A complex of Ge on the Si site and an O vacancy in alpha-quartz silicon(IV) oxide (space group P3_221, #154) (charge +1, spin 1/2, about C1 symmetry, nucleus: O with 1 Si at 1.61 Å and 1 Ge at 1.75 Å, 1.75 Å from the atom with the most spin, the highest in isotropic coupling's size of 3 such) was studied in r2SCAN on HSE06 geometries (remark: this charge is never the stable one; in a test radical the isotropic part was over 25% off the all-electron value), where its isotropic ¹⁷O hyperfine coupling a equals -98.8 MHz and its axial ¹⁷O hyperfine coupling b (A∥ = a + 2b) equals -14.6 MHz.
Within LAK on r2SCAN geometries, a Zn atom (bonded to 4 O; 3.59 Å from the defect) at an O vacancy holding one H (charge +1; as H on metal; the missing O was bonded to 2 Ga and 1 Zn; nearest metals Ga at 1.8 Å, Zn at 2.0 Å, Ga at 2.7 Å, Zn at 3.1 Å and Zn at 3.6 Å) in InGaZnO4 (amorphous, low density, 5.24 g/cm³) (remark: such values missed their lab check; a learned potential made the glass) is found to have a quadrupole coupling C_Q of ⁶⁷Zn of -16.6 MHz.